Computed values

At the PET-OMat-S (machine-learned potential) level, CuGe₂SeTe₂ (space group Imm2, orthorhombic) (remark: without LO-TO splitting) shows a highest optical phonon frequency at Γ of 220 cm^-1.